Calculated properties

compound	case	method	μ_tot [D]
gaseous Zr(iPr)Cl3	name: trichloro(isopropyl)zirconium	ωB97M-V without VV10//ωB97X-D3(BJ)	2.02
gaseous SO2	name: sulfur dioxide	ωB97M-V without VV10//ωB97X-D3(BJ)	1.77